{"formula": "single gas-phase pair of neutral Se and In atoms", "case": "state: lowest found, ratio: interaction energy / unscreened nuclear repulsion energy", "xc": "scalar-relativistic r²SCAN", "remark": "not checked against measurements; the basis may hold a barely bound electron too tightly", "V(r)/[Z₁Z₂e²/(4πε₀r)] at a separation of 0.4 Å": 0.0800}
{"formula": "electron ionization of gaseous TiCl₃(NCO) with neutral loss of TiCl₃ to leave NCO⁺ and 2 free electrons", "xc": "r²SCAN-D4//ωB97X-D3(BJ)", "remark": "not checked against measurements", "thermochemical threshold at 0 K [eV]": 15.95}
{"formula": "amorphous 4:2:3 indium-gallium-zinc oxide", "case": "Zn atom (bonded to 4 O; 3.49 Å from the defect) at interstitial H (charge +1; as a hydroxyl; nearest metals Zn at 2.5 Å, Zn at 2.5 Å, In at 2.5 Å, Ga at 2.8 Å and Ga at 2.8 Å)", "xc": "r2SCAN", "remark": "such values missed their lab check; a learned potential made the glass", "⁶⁷Zn C_Q [MHz]": 23.1, "electric-field-gradient (EFG) asymmetry η": 0.23}
{"formula": "wurtzite aluminum nitride", "sg": "No. 186", "case": "V_Al–B_Al pair, charge -2, spin 1/2, about C1 symmetry, nucleus: Al with 4 N at 1.88 to 1.90 Å, 4.65 Å from the atom with the most spin", "xc": "r²SCAN on HSE06 geometries", "remark": "the isotropic part lacks core polarization", "²⁷Al Fermi contact coupling A_iso [MHz]": 4.72, "²⁷Al anisotropic hyperfine constant b (A∥ = a + 2b) [MHz]": 0.83}
{"formula": "low-density amorphous InGaZnO₄ (4.75 g/cm³)", "case": "O atom (neighbours Ga at 1.83 Å (which has 4 O), Zn at 1.86 Å (3 O), Ga at 1.92 Å (3 O); 2.27 Å from the defect) at an O vacancy (charge 0; the missing O was bonded to 1 In, 1 Ga and 1 Zn; nearest metals Ga at 1.5 Å, In at 1.9 Å, Zn at 2.2 Å, Ga at 3.3 Å and Ga at 3.4 Å)", "xc": "r2SCAN", "remark": "not checked against measurements; a learned potential made the glass; with the core hole its sign may differ", "initial-state O 1s core-level binding energy shift relative to the O average in the defect-free film [eV]": 0.31, "O 1s BE shift (initial state only, same atom, defective minus pristine) [eV]": 0.66}
{"formula": "zinc-blende silicon carbide", "case": "Ga_C, charge state -1", "xc": "PBEsol", "separation between the gallium atom and each of its 4 nearest silicon atoms [Å]": 2.14, "stretching force constant between gallium and each of its 4 nearest silicon atoms [eV/Å²]": 15.7}
{"formula": "slab model of the orthorhombic Pca21 Hf₀.₅Zr₀.₅O₂ (101) surface (free-standing, 7 cation layers)", "case": "polar axis along c, alternating Hf and Zr planes, clean surfaces", "xc": "r²SCAN+rVV10", "remark": "not checked against measurements", "average M–O_2c bond length on the negative polar face [Å]": 1.99, "mean atoms-in-molecules (AIM) charge per O atom bonded to 2 cations at the negative (P−) polar face [e]": -1.24, "average M–O_3c bond length on the negative polar face [Å]": 2.14, "mean atoms-in-molecules (AIM) charge per O atom bonded to 3 cations at the negative (P−) polar face [e]": -1.31}
{"formula": "amorphous In-Ga-Zn oxide (In:Ga:Zn = 1:3:2)", "case": "O atom (bonded to 1 In and 2 Ga; 2.09 Å from the defect) at an O vacancy (charge +2; the missing O was bonded to 2 In and 1 Zn; nearest metals In at 2.2 Å, In at 2.5 Å, Zn at 2.7 Å, Ga at 3.4 Å and Ga at 3.5 Å)", "xc": "r2SCAN", "remark": "such values missed their lab check; a learned potential made the glass; includes a lasting rearrangement of the glass", "¹⁷O C_Q [MHz]": 4.84, "electric-field-gradient (EFG) asymmetry η": 0.49}